| Crystal | Space group | System | Functional | ⟨d(O–C)⟩ over 2 C neighbors of the defect O [Å] |
|---|---|---|---|---|
| C | Fd-3m | O on C's site, charge -2, Cs but nearly C2v symmetry | RPBE at r2SCAN's lattice | 1.383 |